DFT results

Calculations on ordered BaAu2SnSe0.5S2.5Te (P1) with PET-OMat-S+D3(BJ) (machine-learned potential) (remark: without LO-TO splitting) yield a top optical phonon of 323 cm-1. With PET-OMat-S (machine-learned potential), we obtain for Ba6MgAg (I4/mmm) (remark: without LO-TO splitting) a top optical phonon of 154 cm-1. Calculations on TaCoPtAl (F-43m) with EAM (force field) (remark: without LO-TO splitting) yield a top optical phonon of 228 cm-1. Calculations on SnSiN2 (P-6m2) with rev-vdW-DF2 (remark: without LO-TO splitting) yield a top optical phonon of 766 cm-1. Calculations on Ac2F2SeTe (P-3m1) with PBEsol (remark: without LO-TO splitting) yield a top optical phonon of 271 cm-1. Calculations on Ga4In2S5Se (Cm) with SevenNet-l3i5+D3(BJ) (machine-learned potential) (remark: without LO-TO splitting) yield a top optical phonon of 326 cm-1. With HSE06, we obtain for IrMo3Ta4 (Pmmm) (remark: without LO-TO splitting) a top optical phonon of 256 cm-1. Calculations on Mg4NiPd2RhSb4 (I222) with PET-OMat-S (machine-learned potential) (remark: without LO-TO splitting) yield a top optical phonon of 251 cm-1. Calculations on AlCa2Si3Zn4 (C222) with r²SCAN (remark: without LO-TO splitting) yield a top optical phonon of 299 cm-1. Calculations on IAtCl2 (P-1) with HSE06+D3(BJ) (remark: without LO-TO splitting) yield a top optical phonon of 291 cm-1. With PET-OMat-S (machine-learned potential), we obtain for Re2Co2Pd2GaAl (P-4m2) (remark: without LO-TO splitting) a top optical phonon of 314 cm-1. With PBEsol, we obtain for Cs2CuKRb2Sb2 (R-3m) (remark: without LO-TO splitting) a top optical phonon of 233 cm-1.